Calculations on an O vacancy (charge +1; the missing O was bonded to 1 In, 1 Ga and 2 Zn; nearest metals Ga at 1.8 Å, Zn at 1.9 Å, In at 2.5 Å, Zn at 2.8 Å and Ga at 3.6 Å) in non-crystalline InGaZnO<sub>4</sub> formed by cooling at 3 kelvin per picosecond with r2SCAN meta-GGA (remark: not checked against measurements; a learned potential made the glass; it may ionize in a larger cell; this form is never the stable one in HSE06) yield a standard deviation of the whole ESR pattern from In, Ga and H hyperfine splittings of 102.0 mT, a standard deviation of the whole ESR pattern from In, Ga and H hyperfine splittings (without the nucleus that adds most) of 30.7 mT and a participation ratio of the spin (as a share of a cell of about 170 atoms) of 0.041. With HSE06 on r²SCAN geometries, we obtain for an O vacancy (charge +1; the missing O was bonded to 3 Ga; nearest metals Ga at 1.8 Å, Ga at 2.1 Å, Ga at 3.0 Å, Ga at 3.2 Å and Ga at 3.3 Å) in amorphous Ga2O3 (remark: not checked against measurements; a learned potential made the glass; this form is never the stable one in HSE06) a standard deviation of the whole ESR pattern from In, Ga and H hyperfine splittings of 137.2 mT, a standard deviation of the whole ESR pattern from In, Ga and H hyperfine splittings (without the nucleus that adds most) of 2.3 mT and a participation ratio of the spin (as a share of a cell of about 180 atoms) of 0.018. Calculations on an O vacancy holding one H (charge 0; as H on metal; the missing O was bonded to 2 In and 1 Zn; nearest metals Zn at 1.8 Å, In at 2.1 Å, In at 2.4 Å, Zn at 2.9 Å and Ga at 3.6 Å) in non-crystalline In–Ga–Zn oxide with [In]:[Ga]:[Zn] = 2:1:2 with LAK on r²SCAN geometries (remark: not checked against measurements; a learned potential made the glass; this form is never the stable one in HSE06) yield a standard deviation of the whole ESR pattern from In, Ga and H hyperfine splittings of 306.0 mT, a standard deviation of the whole ESR pattern from In, Ga and H hyperfine splittings (without the nucleus that adds most) of 5.9 mT and a participation ratio of the spin (as a share of a cell of about 160 atoms) of 0.040. Calculations on an O vacancy (charge +1; the missing O was bonded to 3 Ga; nearest metals Ga at 1.8 Å, Ga at 1.8 Å, Ga at 2.6 Å, Ga at 3.5 Å and Ga at 3.5 Å) in amorphous gallium-zinc oxide (2:1 Ga:Zn) with HSE06 on r²SCAN geometries (remark: not checked against measurements; a learned potential made the glass; this form is never the stable one in HSE06) yield a standard deviation of the whole ESR pattern from In, Ga and H hyperfine splittings of 98.1 mT, a standard deviation of the whole ESR pattern from In, Ga and H hyperfine splittings (without the nucleus that adds most) of 9.7 mT and a participation ratio of the spin (as a share of a cell of about 170 atoms) of 0.028.